{"compound": "monoclinic HfO2", "space_group": "P2_1/c, no. 14", "system": "Sr–vacancy complex (SrHf–VO), charge +1, spin 1/2, on the O site with 3 Hf at a mean 2.08 Å, about C1 symmetry, nucleus: Sr with 7 O at 2.29 to 3.08 Å, part of the defect, 2.34 Å from the atom with the most spin", "method": "r2SCAN on HSE06 geometries", "remark": "this charge is never the stable one; the sign means little, as η is near 1", "quadrupole coupling eQVzz/h of ⁸⁷Sr [MHz]": 127}
{"compound": "antiferrodistortive SrTiO3", "system": "Al–H complex (Al_Ti–H_i), charge +1, spin 1/2, about C1 symmetry, nucleus: Sr with 1 H at 2.44 Å and 11 O at 2.54 to 2.87 Å, 2.85 Å from the atom with the most spin", "method": "hybrid DFT (HSE06)", "remark": "some of the distortion may be the host's own; the sign means little, as η is near 1", "quadrupole coupling eQVzz/h of ⁸⁷Sr [MHz]": 13.0, "field-gradient asymmetry η": 0.98}